| Formula | Space group | Theory | Result |
|---|---|---|---|
| triclinic MgNiP2O7 | P1 | r2SCAN+U, with HSE06's ε∞ | largest longitudinal piezoelectric voltage coefficient 108.2 mV m/N |
| triclinic Li6Mg3CrGe2O12 | P1 | r2SCAN+U, with HSE06's ε∞ | largest longitudinal piezoelectric voltage coefficient 181.6 mV m/N; largest coupling of a longitudinal thickness vibration 15.3 %; largest coupling of a shear thickness vibration 18.1 %; largest harvesting figure e31,f²/ε 13.7 GPa |